First-principles data

| crystal | space group | case | method | remark | result |
|---|---|---|---|---|---|
| reaction Ni(Me-amd)2(g) + 4 HCOOH(g) → Ni(s) + 4 HCN(g) + 8 CO(g) + 11 H2(g) | - | Me-amd: N,N'-dimethylacetamidinate | r2SCAN+rVV10//rev-vdW-DF2 | this method missed its lab check, putting depositions too far uphill | electronic reaction energy ΔEr 18.20 eV; reaction free energy at 200 °C with each gas at 1 bar 3.44 eV; reaction free energy at 300 °C with each gas at 1 bar 0.98 eV; reaction free energy at 400 °C with each gas at 1 bar -1.50 eV |
| H-terminated Si(110) | - | reaction Si(SiH3)4(g) + H* → Si(SiH3)3* + SiH4(g) (exchange with a surface group; the two bonds swap partners) at a surface Si atom, 1.25 nm² cell | r2SCAN+rVV10 | not checked against measurements | pre-reaction adsorption energy (negative = energetically favorable) -0.35 eV; reaction energy with reactants and products at infinite separation -0.29 eV |
| Ge(111) surface with each topmost Ge atom bonded to one H atom | - | etch step (*Ge)Ge(OH)3 + H2O(g) → *GeH + Ge(OH)4(g) (H2O breaking the last Ge-Ge back bond; once the site has reacted with 2 H2O), 1.25 nm² cell | r2SCAN+rVV10 | not checked against measurements | energy of adsorption before reaction (negative = favourable) -0.51 eV |
| iridium | Fm3̄m | cleavage fracture on a (111) plane decorated with Se_Ir substitutional defects, 3.91 Se per nm² or 1 per 4 primitive cells of the plane, neutral cell, cut between atomic planes 2.22 Å apart | PBEsol on rescaled r2SCAN geometries | not checked against measurements | ideal work of separation to form two relaxed surfaces 3.79 J/m² |
| iridium monosilicide | Pnma | copper impurity atoms dissolved, rich limits set by the pure elements or spontaneous vacancies, ignoring other compounds | PBEsol on r2SCAN geometries | the same calculation in r2SCAN missed its lab check; this route is in doubt | equilibrium activation energy for diffusion by the Ir vacancy mechanism, relative to its most stable site (Ir-rich limit) 4.90 eV; Q (V_Ir mechanism, equilibrium, Si-rich, from the most stable site) 3.44 eV |
| initially bare Al(100), then modified (added F: 3.1 per nm²) | - | recoil ejection of AlF from the surface, kick along the outward normal to the group AlF as a whole, which has 3 Al-F bonds to the surface and whose Al lies 1.62 Å below the highest atom, 1.27 nm² cell at 0 K | PBEsol on r2SCAN geometries | the same calculation in r2SCAN missed its lab check on differences between elements' cohesive energies | energy cost of removing a neutral AlF group with both fragment and surface held rigid 5.52 eV |
| FE Hf₀.₅Zr₀.₅O₂(111) (Pca2_1) between (111)-oriented iridium plates with no voltage across them | - | 6 cation planes thick, ordered alloy, fcc Ir strained to fit the film, abrupt single-domain model, polarization counted from cubic fluorite, with 1/2 N added for each outermost cation at its top interface, polarized away from the top interface | TASK on r2SCAN+rVV10 geometries | not checked against measurements | out-of-plane electric field in the film (negative when opposite to the polarization) -3.9 MV/cm |
| zinc-blende GaAs | F-43m | Se on As's site next to a vacancy of As, net spin 0 μB at charge +2 and 1 μB at charge +1 | HSE06 + one-dimensional multiphonon theory | one charge is never the lowest (negative U); the pair isn't bound at some charges; the carrier changes its orbital on the way; one vibration describes it poorly; from an extrapolated curve; other routes probably dominate; such values missed their lab check badly, and real capture can be far faster | electron capture cross-section σn at 300 K via direct multiphonon emission, defect charge q = +2 before capture 4.3e-15 cm²; electron capture cross-section σn at 150 K via direct multiphonon emission, defect charge q = +2 before capture 5.3e-15 cm²; electron capture cross-section σn at 450 K via direct multiphonon emission, defect charge q = +2 before capture 3.2e-15 cm²; electron trapping coefficient at 300 K via direct multiphonon emission, trap charge state +2 prior to capture 2e-07 cm³/s; Ea of the electron capture cross section around 300 K, defect initially in charge state +2 -0.01 eV |
| (101) surface of α-cristobalite SiO₂ with 4.9 Q³ silanols per nm² | - | reaction O-H* + O-AlMe2* → (O)2AlMe* + CH4 (later ligand exchange; following O-H* + AlMe3 → O-AlMe2* + CH4; the grafted Al is bonded to one O and one OH of the surface), 1.63 nm² cell | RPBE//r2SCAN+rVV10 | r2SCAN+rVV10 missed its lab check on barriers | activation energy 0.56 eV; reverse activation energy relative to the adsorbed products 1.52 eV |
| a free-standing (001) film of 8 cation layers cut from tetragonal (P42/nmc) Hf0.5Zr0.5O2 | - | indexed on a 3.6 × 3.6 × 5.2 Å cell, Hf and Zr in alternate planes, with 2 H2O taken up on each face per 26 Å² cell | LDA on r2SCAN+rVV10 geometries | not checked against measurements | E_rel of the parent crystal (reference: bulk monoclinic P21/c) 84.5 meV per cation |
| decomposition of adsorbed Al(CH₃CH(CH₂)CH₃)F to adsorbed AlF and CH₃CH(CH₂)CH₃ on the Al/Ru termination of RuAl(110) | - | - | RPBE//rev-vdW-DF2 | - | barrier height from the adsorbed reactant to the transition state 0.03 eV |
| ordered Mg₀.₅Zn₀.₅O | Pmc2₁ | palladium at an interstitial site (Pdᵢ), an ordered alloy | HSE06 hybrid DFT | a lower state may be missing; a further charge may be stable; this method missed its lab check | highest thermodynamically stable charge state 3 e; lower end of the stable charge-state range 0.00 e |
| monoclinic zirconium(IV) oxide | - | molybdenum-on-zirconium substitution (Mo_Zr), charge +1, spin 1/2, about C1 symmetry, nucleus: Mo with 7 O at 1.88 to 2.31 Å, part of the defect and with the most spin | HSE06 hybrid DFT | transition-metal guests' couplings missed their lab check; the orbital term is left out, and may be large | ⁹⁵Mo HFC tensor principal component closest to zero 15.6 MHz; intermediate-magnitude principal value of the ⁹⁵Mo hyperfine tensor 102 MHz; principal value of A(⁹⁵Mo) largest in magnitude 140 MHz; ⁹⁵Mo Fermi-contact coupling AFC (core-polarization part) 19.5 MHz |
| a-InGaZnO (In:Ga:Zn = 3:2:1) | - | O atom (bonded to 1 In, 2 Ga and 1 Zn; 2.88 Å from the defect) at an O vacancy with two H 2.1 and 4.1 Å away (charge +2; as one H on metal and a hydroxyl; the missing O was bonded to 1 In and 2 Ga; the metals nearest to the vacant site are Ga at 2.4 Å, In at 2.5 Å, Ga at 2.6 Å, In at 3.2 Å and In at 3.3 Å) | r2SCAN meta-GGA | not checked against measurements; a learned potential made the glass; without the cell's charged background, about 0.2 eV higher per unit of positive charge; with the core hole its sign may differ | initial-state oxygen 1s core-electron binding energy minus its mean value in the film without defects 0.74 eV; O 1s binding energy shift without final-state effects, relative to the same atom in the absence of the defect 0.10 eV |
| NiAl | Pm-3m | randomly placed Cu atoms on Ni sites, 11.8 per 100 lattice sites, or 24% of the Ni sites | DFT (PBEsol) | - | typical nearest-neighbour Cu–Cu separation 2.89 Å; typical nearest-neighbor distance from Cu to Ni 2.85 Å; typical nearest-neighbor distance from Cu to Al 2.50 Å; typical nearest-neighbour Ni–Ni separation 2.86 Å; typical nearest-neighbor distance from Ni to Al 2.47 Å; typical nearest-neighbour Al–Al separation 2.83 Å |
| third transition state in the aqueous oxidation of the Si-Si bond of SiH2(OH)-SiH3 (a cluster model of silicon) by H2O2 with HCl | - | 3 further explicit waters, etchant at 1 mol/L, its parts already together, multistep oxidation; at this point: 2 Si-O bonds form, Si-Si breaks, O-O breaks and H transfer | ωB97M-V/SMD//B3LYP-D4 | - | bond order (Wiberg) of the Si–Si linkage to the departing fragment 0.70; IAO-derived charge of the silicon center 0.95 e; leaving-silicon IAO charge 0.40 e; Wiberg bond order (WBO) of the forming silicon–oxygen bond 0.07 |